DFT results

* KLiF2 [C2/m]: HSEsol (remark: doubtful: it includes the strain energy of another functional's geometry) energy relative to the composition-weighted average of KF and LiF in their Fm-3m forms 97.77 meV/atom